HfO2 [Pca21], titanium–nitrogen complex (Ti_Hf–N_O), charge 0, spin 1/2, on the O site with 3 Hf at a mean 2.10 Å, about C1 symmetry, nucleus: Hf with 6 O at 2.03 to 2.24 Å and 1 N at 2.26 Å, 2.26 Å from the atom with the most spin by r2SCAN on HSE06 geometries (remark: this charge is never the stable one; the electron may be partly the host's own) => spin-up minus spin-down electron count in the atom's Voronoi cell -0.006 electrons
hexagonal La2O3 [P-3m1], yttrium–nitrogen complex (Y_La–N_O), charge 0, spin 1/2, on the O site with 6 La at a mean 2.73 Å, about Cs symmetry, nucleus: La with 6 O at 2.36 to 2.76 Å and 1 N at 2.77 Å, 2.77 Å from the atom with the most spin, mean of 2 alike by HSE06 => spin-up minus spin-down electron count in the atom's Voronoi cell 0.009 electrons, s contribution to the site's PAW-sphere spin magnetisation 0.001 electrons, local p-channel spin population (PAW-sphere projection) 0.004 electrons, f-projected spin magnetization within the atom's PAW sphere 0.002 electrons
zinc-blende GaP, zinc–zinc complex (Zn_Ga–Zn_Ga), charge -1, spin 1/2, about C2v symmetry, nucleus: P with 4 Ga at 2.35 to 2.37 Å, 3.84 Å from the atom with the most spin, mean of 4 alike by PBEsol on HSE06 geometries (remark: probably depends on the cell's size) => spin-up minus spin-down electron count in the atom's Voronoi cell 0.016 electrons
diamond cubic Si, complex of interstitial vanadium and gold on a lattice site, charge -1, spin 3/2, about C3v symmetry, nucleus: Si with 4 Si at 2.35 to 2.36 Å, 6.09 Å from the atom with the most spin, mean of 6 alike by DD-PBE0 on HSE06 geometries (remark: sensitive to the k-mesh) => spin-up minus spin-down electron count in the atom's Voronoi cell -0.006 electrons
β-Si3N4 [P63/m], phosphorus–magnesium complex (P_Si–Mg_Si), charge 0, spin 1/2, about C1 symmetry, nucleus: Si with 4 N at 1.73 to 1.74 Å, 3.31 Å from the atom with the most spin by HSE06 => spin-up minus spin-down electron count in the atom's Voronoi cell -0.001 electrons, local p-channel spin population (PAW-sphere projection) -0.001 electrons, d-projected spin magnetization within the atom's PAW sphere 0.001 electrons
wurtzite AlN, hydrogen–zirconium complex (H_i–Zr_Al), charge +1, spin 1/2, about Cs symmetry, nucleus: Zr with 5 N at 2.04 to 2.90 Å and 1 H at 2.09 Å, part of the defect, 2.09 Å from the atom with the most spin by DD-PBE0 on HSE06 geometries (remark: this charge is never the stable one) => spin-up minus spin-down electron count in the atom's Voronoi cell 0.019 electrons
4H-SiC, rhodium-on-silicon substitution, 4H polytype, charge 0, spin 1/2, on the hexagonal site of Si, about Cs symmetry, nucleus: Si with 4 C at 1.87 to 1.89 Å, 3.12 Å from the atom with the most spin, mean of 2 alike by r2SCAN on HSE06 geometries => spin-up minus spin-down electron count in the atom's Voronoi cell 0.022 electrons
C [Fd-3m], cobalt on a lattice site, charge -1, spin 1, about C3v symmetry, nucleus: C with 3 C at 1.51 to 1.52 Å and 1 Co at 1.76 Å, 1.76 Å from the atom with the most spin by r2SCAN on HSE06 geometries => spin-up minus spin-down electron count in the atom's Voronoi cell -0.036 electrons
β-Ga2O3 [C2/m], sulfur-on-oxygen substitution, charge +3, spin 1/2, on the O site with 3 Ga at a mean 1.91 Å, about C1 symmetry, nucleus: Ga with 5 O at 1.89 to 2.03 Å and 1 S at 2.51 Å, 2.51 Å from the atom with the most spin by r2SCAN on HSE06 geometries (remark: this charge is never the stable one) => spin-up minus spin-down electron count in the atom's Voronoi cell 0.010 electrons
monoclinic ZrO2, silicon–niobium complex (Si_Zr–Nb_Zr), charge 0, spin 1/2, about C1 symmetry, nucleus: Zr with 7 O at 2.03 to 2.31 Å, 3.94 Å from the atom with the most spin by DD-PBE0 on HSE06 geometries => spin-up minus spin-down electron count in the atom's Voronoi cell 0.005 electrons
HfSiO4 [I41/amd], fluorine–aluminum complex (F_O–Al_Si), charge +1, spin 1/2, about C1 symmetry, nucleus: Si with 4 O at 1.63 Å, 3.28 Å from the atom with the most spin by DD-PBE0 on HSE06 geometries => spin-up minus spin-down electron count in the atom's Voronoi cell -0.001 electrons
wurtzite GaN [P63mc], vacancy–scandium complex (V_Ga–Sc_Ga), charge -2, spin 1/2, about C1 symmetry, nucleus: Sc with 4 N at 1.94 to 2.17 Å, part of the defect, 4.59 Å from the atom with the most spin by r2SCAN on HSE06 geometries => spin-up minus spin-down electron count in the atom's Voronoi cell 0.001 electrons